Computed values

* tetragonal Mo2CrNiN (P4/mmm, tetragonal): MACE-MPA-0 (machine-learned potential) bulk modulus B 256 GPa
* orthorhombic SrCa3Co2Ag2N2 (Fmmm, orthorhombic): r²SCAN bulk modulus B 78 GPa
* orthorhombic Ba3SiI2 (Immm, orthorhombic): PET-MAD-S 1.6 (machine-learned potential) bulk modulus B 20 GPa
* tetragonal V5RhZn2 (P-4m2, tetragonal): MACE-MPA-0 (machine-learned potential) bulk modulus B 145 GPa
* monoclinic In4TeS3 (P21, monoclinic): PET-MAD-S 1.6 (machine-learned potential) bulk modulus B 26 GPa
* trigonal InGa4AlN6 (P3, trigonal): GFN1-xTB (tight binding) bulk modulus B 95 GPa
* cubic NiAlSn (F-43m, cubic), in the unit cell of NiAlGe: PBEsol bulk modulus B 226 GPa
* ZnInPTe (R3m): N12 bulk modulus B 58 GPa
* monoclinic Sr2CuF8 (C2/m, monoclinic): SevenNet-0 (machine-learned potential) bulk modulus B 51 GPa
* TaNbPt (P4/nmm): SevenNet-l3i5 (machine-learned potential) bulk modulus B 190 GPa
* cubic MgPd2Ag (Fm-3m, cubic): AM05 bulk modulus B 128 GPa
* tetragonal TiFePd2 (I4/mmm, tetragonal): EAM (force field) bulk modulus B 154 GPa
* Ta2Nb7 (C2/m), at 2 GPa: HSE06 bulk modulus B 194 GPa
* triclinic CaHfSiGeO7 (P1, triclinic): MACE-MPA-0+D3(BJ) (machine-learned potential) bulk modulus B 135 GPa
* cubic Li3Sn (Fm-3m, cubic): PET-OMat-S (machine-learned potential) bulk modulus B 29 GPa
* CaIrIn (Pnma): HSE06 bulk modulus B 88 GPa
* NiFe8Pt3 (P2/m): PET-OMat-S (machine-learned potential) bulk modulus B 137 GPa
* orthorhombic TiPd3Au2 (Cmmm, orthorhombic): PET-OMat-S (machine-learned potential) bulk modulus B 158 GPa
* Y6SiGe5 (C2): SevenNet-l3i5 (machine-learned potential) bulk modulus B 80 GPa
* orthorhombic MgIn2ZnSn2 (Ibam, orthorhombic): PET-OMat-S (machine-learned potential) bulk modulus B 39 GPa
* Ni3Cu4 (R3m): EAM (force field) bulk modulus B 140 GPa
* tetragonal AuAlS2 (P42/m, tetragonal): HSE06 bulk modulus B 8 GPa
* COTe (R3m): HSE06+D3 bulk modulus B 4 GPa
* orthorhombic Hf4V2Ge5 (Ibam, orthorhombic): PET-OMat-S (machine-learned potential) bulk modulus B 139 GPa
* tetragonal C3A (Ca3Al2O6) (I4/mmm, tetragonal): PBEsol bulk modulus B 144 GPa
* orthorhombic PbTaNO2 (Imma, orthorhombic): SevenNet-0 (machine-learned potential) bulk modulus B 185 GPa
* InGaAsSb (P4/mmm): r²SCAN bulk modulus B 65 GPa
* orthorhombic La2S2HF (Ama2, orthorhombic): PET-MAD-S 1.6+D3(BJ) (machine-learned potential) bulk modulus B 83 GPa
* D1a WNi4: PBEsol bulk modulus B 266 GPa
* monoclinic Pd2Ni3B2 (C2/m, monoclinic): PET-OMat-S (machine-learned potential) bulk modulus B 204 GPa
* tetragonal K2GeI6 (I4/m, tetragonal): SevenNet-l3i5 (machine-learned potential) (remark: doubtful: the cell is unstable against strain in DFT) bulk modulus B 8 GPa
* ZrTiSi (I4/mmm): r²SCAN bulk modulus B 136 GPa